First-principles data

We ran r2SCAN on HSE06 geometries on Be on Al's site next to Li on Al's site in wurtzite AlN (P63mc) (charge -1, spin 1, about C1 symmetry, nucleus: N with 3 Al at 1.89 to 1.90 Å and 1 Li at 2.30 Å, 3.44 Å from the atom with the most spin) and found that its C$_Q$(¹⁴N) is 4.76 MHz and its N↑ − N↓ in the atom's Voronoi cell is 0.659 electrons.

We ran hybrid DFT (HSE06) on a B-on-N antisite neighboring Be replacing B (BN–BeB) in hexagonal BN (at the measured lattice, charge 0, spin 1/2, about Cs symmetry, nucleus: N with 3 B at 1.45 to 1.47 Å, 2.51 Å from the atom with the most spin, mean of 2 alike) (remark: the sign means little, as η is near 1) and found that its C$_Q$(¹⁴N) is 0.25 MHz and its EFG asymmetry parameter η is 0.92.

We ran r2SCAN on HSE06 geometries on B on Ga's site next to Mn on Ga's site in wurtzite GaN (P63mc) (charge 0, spin 2, about C1 symmetry, nucleus: N with 3 Ga at 1.92 to 1.94 Å and 1 Mn at 2.00 Å, 2.0 Å from the atom with the most spin) and found that its C$_Q$(¹⁴N) is -0.92 MHz and its N↑ − N↓ in the atom's Voronoi cell is 0.059 electrons.